1. initially bare Ni(111), after adsorbing 1.6 S per nm², 0.62 nm² cell: r²SCAN+rVV10 (remark: from a provisional projection; its electronic state is in doubt) mean ICOHP of the intact Ni–Ni back bonds before modification, for surface Ni bonded to 1 S of the added atoms -1.09 eV, mean ICOHP of remaining nickel–nickel back bonds after the modification at surface Ni attached to 1 added S -0.97 eV
2. H/NiAl(110) with 26.0 H atoms nm⁻² adsorbed on the originally clean surface, 0.92 nm² surface cell: r²SCAN+rVV10 (remark: a rebuilt layer, which a real surface needn't reach; from a provisional projection) average Al-Ni back-bond ICOHP before surface modification (bonds that stay intact, surface Al that receives 2 added H) -1.40 eV, average Al-Ni back-bond ICOHP after surface modification (unbroken bonds, surface Al with 2 added H) -1.29 eV